DFT results

compound & symmetry & functional & remark & DOS within ~0.2 eV of EF [states/eV per atom] \\
\hline
Pd3NiSi2 & P-4m2 & GGA-PBEsol & doubtful & 0.541 \\
Ta2ZrMoP4 & Pmm2 & HSE & - & 0.164 \\